Compound; System; Functional; Remark; Result
polar o-phase (Pca21) HfO2 (101) film with 8 layers of metal ions and vacuum on both sides; polar axis c, positive face has 1 O swapped out for N and negative face gains an equal number of H⁺ per 36 Å² cell; one-shot HSE06 on r2SCAN+rVV10 orbitals and geometries; "not checked against measurements; sensitive to the arrangement of H; the k-mesh can miss a band edge"; "χ (bulk CBM, P⁺ surface) 1.43 eV; Eea relative to the bulk conduction-band edge (negatively polarised face) 0.68 eV"
unsupported (100) nanosheet comprising 8 cationic layers of antipolar Pbca-ZrO2; bare slab, Miller indices for a 10.1 × 5.3 × 5.1 Å cell; r2SCAN+rVV10; "not checked against measurements; the k-mesh can miss a band edge"; EA (bulk band edge, mean of both faces) 3.39 eV
free-standing (0001) film of 5 cation layers cut from layered hexagonal (P63/mmc) AlN; bare slab, Miller indices for a 3.3 × 3.3 × 4.1 Å cell; r2SCAN+rVV10; "not checked against measurements; the k-mesh can miss a band edge"; EA (bulk band edge, mean of both faces) 0.96 eV
isolated slab of 8 cation layers cleaved from bulk α-Al2O3 (corundum, R-3c) along the (01-12) plane; indices referred to a 4.8 × 4.8 × 13.0 Å cell, 1 O adsorbed as peroxide per 24 Å² surface cell on each side; r2SCAN+rVV10; "not checked against measurements; the k-mesh can miss a band edge"; EA (bulk band edge, mean of both faces) 1.57 eV
a free-standing (10-10) film of 6 cation layers cut from wurtzite (P63mc) ZnO; in-plane lattice relaxed, with areas as cut, bare; r2SCAN+rVV10; "not checked against measurements; the k-mesh can miss a band edge"; EA (bulk band edge, mean of both faces) 5.05 eV
a free-standing (011) film of 8 cation layers cut from polar orthorhombic (Pca21) Hf0.5Zr0.5O2; polar axis c, Hf and Zr in alternate planes, with 3 H2O taken up on each face per 37 Å² cell; one-shot HSE06 on r2SCAN+rVV10 orbitals and geometries; "not checked against measurements; sensitive to the arrangement of H; the k-mesh can miss a band edge"; "χ (bulk CBM, P⁺ surface) 0.48 eV; Eea relative to the bulk conduction-band edge (negatively polarised face) 2.77 eV"
free-standing wurtzite (P6_3mc) GaN(10-10) slab with 5 cation layers; pristine surface; r2SCAN+rVV10; "not checked against measurements; the k-mesh can miss a band edge"; EA (bulk band edge, mean of both faces) 3.78 eV
a free-standing (110) film of 4 cation layers cut from rutile (P42/mnm) TiO2; 2×1 cell, with 2 × (O replaced by 2 F) on each face per 38 Å² cell; one-shot HSE06 on r2SCAN+rVV10 orbitals and geometries; "not checked against measurements; one-shot gaps come out too wide in this compound; the k-mesh can miss a band edge"; "Eea averaged over the two sides 5.80 eV; calculated VBM–CBM gap (counting any surface states) 3.92 eV"